[LDA] K₂Hf₂CBi₂ (#139): ΔE_f = -0.41 eV per atom
[r2SCAN+rVV10] BiBr (#63): ΔE_f = -0.46 eV per atom